Computed values

* Ti3AlO (Cmcm): r²SCAN intrinsic coherence length ξ0 from r²SCAN 685 nm, defect-free London length λL with the r2SCAN functional 77 nm, electron–phonon coupling constant times mean square phonon energy in r2SCAN 367 meV², r2SCAN logarithmically averaged phonon energy ħω_log 24.9 meV
* Zn2SiTe4 (Pnma): r²SCAN volume 31 Å^3/atom
* Ca4ZnO5 (I4/m): HSE06 computed Eg (direct) 4.94 eV
* Ta2CN (P4/mmm): r²SCAN incompressibility 347 GPa
* Cu2HfTe3 (C2/m): Boltzmann equation in r²SCAN relative coherence contribution to the lattice thermal conductivity at 300 K (BTE, r2SCAN) 4.02 %, r2SCAN Boltzmann-transport lattice thermal conductivity anisotropy (highest/lowest direction) at 300 K 2.28, smallest principal value of the lattice thermal conductivity tensor at 300 K from the Boltzmann transport equation with r²SCAN 1.52 W m⁻¹ K⁻¹, average relative linewidth ⟨Γ/ω⟩ at 300 K from the r2SCAN phonon Boltzmann equation 2.37 %, κl,avg at T = 300 K (r²SCAN) 2.4 W m⁻¹ K⁻¹
* A15 V3As (Pm-3n): r²SCAN, with independent particles extinction coefficient κ of the film at a wavelength of 248 nm 2.36, optical constant n of the film at a wavelength of 248 nm 2.03
* FeF3 (Fd-3m): r²SCAN+U computed Eg 3.6 eV
* LiV2N3 (Cmcm): r²SCAN computed Eg 0.0 eV